Within DFT (LDA), Ti2RhIrBi2 (P-4m2) (compare: mixture) is found to have a LDA equilibrium volume of 19.55 Å³/atom and a LDA formation energy of -0.497 eV per atom.